Computed values

Task: estimate the PBEsol on HSE06 geometries result for an O self-interstitial adjacent to a Hf-for-Zr substitution in monoclinic ZrO2 (P2_1/c, No. 14) (charge +1, spin 1/2, about C1 symmetry, nucleus: Hf with 8 O at 2.04 to 2.81 Å, part of the defect, 2.81 Å from the atom with the most spin) (remark: this charge is never the stable one; the isotropic part lacks core polarization).
Answer: isotropic hyperfine coupling constant of ¹⁷⁷Hf 6.62 MHz and ¹⁷⁷Hf anisotropic hyperfine parameter b (A∥ = a + 2b) 2.64 MHz

Task: estimate the hybrid DFT (HSE06) result for a vanadium-for-Al substitution in AlN (charge -1, spin 3/2, about C1 symmetry, nucleus: Al with 4 N at 1.85 to 1.91 Å, 3.03 Å from the atom with the most spin, mean of 2 alike) (remark: the isotropic part lacks core polarization).
Answer: isotropic ²⁷Al HFCC 5.06 MHz and ²⁷Al dipolar hyperfine coupling b (A_∥ = a_iso + 2b) 0.65 MHz

Q: What does RPBE//r2SCAN+rVV10 give for Br adsorbed on clean Si(111)-2×2 (adatom and rest-atom structure), 15.6 atoms/nm² (simulation cell with a 1.53 nm² cross-section parallel to the surface) (remark: a rebuilt layer, which a real surface needn't reach; r2SCAN+rVV10 missed its lab check on level shifts)?
A: The change in vacuum level on surface modification, aligned to the potential in the slab interior is 0.89 eV.

Q: What does hybrid DFT (HSE06) give for Pb on Si's site in alpha-quartz SiO2 (P3221) (charge -1, spin 1/2, about C1 symmetry, nucleus: Si with 4 O at 1.57 to 1.63 Å, 3.39 Å from the atom with the most spin)?
A: The Voronoi spin population of the atom is 0.005 electrons, the N_s↑ − N_s↓ in the atom's PAW sphere is 0.002 electrons, the N_p↑ − N_p↓ in the atom's PAW sphere is 0.002 electrons and the N_d↑ − N_d↓ in the atom's PAW sphere is 0.001 electrons.

Task: estimate the rev-vdW-DF2 result for the bond-breaking step RhH(CO)4* → Rh(CO)4* + H* on hydrogen-precovered rhodium (111), 9.9 H nm⁻² (1.01 nm² of surface per periodic cell) (remark: this method missed its lab check on clean surfaces' barriers).
Answer: transition-state energy relative to the gas-phase reactant -3.40 eV

Task: estimate the PBEsol on HSE06 geometries result for a C self-interstitial adjacent to a Mg-for-Si substitution in 4H-SiC (4H polytype, charge +1, spin 1/2, on the quasi-cubic site of Si, about Cs symmetry, nucleus: Mg with 5 C at 1.89 to 2.11 Å and 3 Si at 2.32 to 2.55 Å, part of the defect, 1.91 Å from the atom with the most spin).
Answer: magnesium-25 quadrupole coupling constant eQV_zz/h -24.9 MHz and Voronoi spin population of the atom 0.020 electrons

Q: What does collision-limit rate theory on CCSD(T)//ωB97X-D3(BJ) give for the gas-phase protolysis CuI + HN(CH3)2 → Cu(N(CH3)2) + HI (remark: the same calculation in ωB97M-V missed its lab check on rates; no saddle was found, and the real rate may be far lower; the pair may be trapped as a complex)?
A: The log10 rate constant (upper bound, cm3 molecule-1 s-1, 100 °C, high-P limit) is -35.1, the log10 rate constant (upper bound, cm3 molecule-1 s-1, 200 °C, high-P limit) is -29.6, the log10 rate constant (upper bound, cm3 molecule-1 s-1, 300 °C, high-P limit) is -26.1 and the log10 rate constant (upper bound, cm3 molecule-1 s-1, 400 °C, high-P limit) is -23.6.

Task: estimate the DFT (r2SCAN) result for Be on Ti's site in tetragonal BaTiO3 (P4mm) (remark: the perfect host is probably unstable at 0 K; this charge state isn't settled).
Answer: net atomic charge of Be from Bader analysis, defect charge state +2 1.76 e, net atomic charge of Be from Bader analysis, defect charge state +1 1.76 e and net atomic charge of Be from Bader analysis, defect charge state -2 1.76 e

Q: What does r2SCAN on HSE06 geometries give for Be on Al's site in alpha-Al2O3 (R-3c) (charge +2, spin 3/2, about C3 symmetry, nucleus: Al with 6 O at 1.85 to 1.97 Å, 1.92 Å from the atom with the most spin, mean of 3 alike) (remark: the isotropic part lacks core polarization)?
A: The isotropic ²⁷Al HFCC is -5.51 MHz and the ²⁷Al dipolar hyperfine coupling b (A_∥ = a_iso + 2b) is 0.34 MHz.

Q: What does LAK on r2SCAN geometries give for an O atom (bonded to 4 Zn; 3.16 Å from the defect) at an O vacancy (charge +2; the missing O was bonded to 2 In and 2 Zn; nearest metals Zn at 2.3 Å, Zn at 2.4 Å, In at 2.4 Å, In at 2.7 Å and Zn at 2.9 Å) in amorphous In-Zn oxide (In:Zn = 1:5) (remark: such values missed their lab check; a learned potential made the glass)?
A: The ¹⁷O NMR quadrupolar coupling parameter C_Q is 2.90 MHz.

Task: estimate the harmonic transition-state theory on rev-vdW-DF2 result for BH2OC(CF3)(CHC(CF3)(O))(ads) → BHOC(CF3)(CHC(CF3)(O))(ads) + H(ads) on Ir(111) (remark: this method missed its lab check on barriers; the path may not begin at the reactant's pose; no saddle was found on the path).
Answer: log10 of the reverse reaction rate per site in s⁻¹ at unit coverages and 300 °C 10.9

Task: estimate the r2SCAN+rVV10 result for the band of the rock of CH2 bonded to C and two Mo (mixed with the twist of CH2 bonded to C and two Mo; one mode per cell) at the reacting site after the step Et* → CH2=CH2* + H* (earlier: Et is adsorbed alone) on bare Mo(110) (1.1 nm² cell) (remark: such values missed their lab check in r2SCAN+rVV10; the product may have lower forms).
Answer: harmonic normal-mode frequency 595 1/cm and harmonic frequency with H replaced by D 440 1/cm

Q: What does transition-state theory on PBEsol give for a single Bi adatom at an A step (with a square microfacet) of Ti(0001) (remark: the same calculation in r2SCAN+rVV10 missed its lab check on barriers; the prefactor is assumed, and may be tenfold off)?
A: The k_ex,down per path (T = 25 °C) is 3.7e+10 s⁻¹.

Q: What does G0W0@ωB97X-D3(BJ)//ωB97X-D3(BJ) give for gaseous RhBr4 (name: rhodium tetrabromide) (remark: not checked against measurements)?
A: The negative of the energy of occupied level 7 relative to vacuum, counted from the highest, degenerate levels grouped is 11.3 eV, the negative of the energy of occupied level 8 relative to vacuum, counted from the highest, degenerate levels grouped is 11.6 eV, the negative of the energy of occupied level 9 relative to vacuum, counted from the highest, degenerate levels grouped is 11.9 eV, the negative of the energy of occupied level 10 relative to vacuum, counted from the highest, degenerate levels grouped is 12.2 eV, the negative of the energy of occupied level 11 relative to vacuum, counted from the highest, degenerate levels grouped is 12.8 eV and the negative of the energy of occupied level 12 relative to vacuum, counted from the highest, degenerate levels grouped is 13.2 eV.

Task: estimate the PBEsol on HSE06 geometries result for a Ta-for-Hf substitution adjacent to a Lu-for-Hf substitution in monoclinic HfO2 (charge +1, spin 1/2, about C1 symmetry, nucleus: Ta with 7 O at 1.91 to 2.21 Å, part of the defect, 3.71 Å from the atom with the most spin) (remark: transition-metal guests' couplings missed their lab check; the PAW potential made test molecules' isotropic parts too large; the isotropic part lacks core polarization).
Answer: isotropic part a_iso of the ¹⁸¹Ta hyperfine tensor -5.30 MHz

Q: What does DD-PBE0 on HSE06 geometries give for the H interstitial adjacent to a Sc-for-Hf substitution in ordered Hf0.5Zr0.5O2 (Pc, No. 7) (polar orthorhombic phase, Hf and Zr in alternate (001) planes, charge -1, spin 1/2, about C1 symmetry, nucleus: Zr with 7 O at 2.06 to 2.30 Å, with the most spin) (remark: this charge is never the stable one)?
A: The Voronoi spin population of the atom is 0.344 electrons.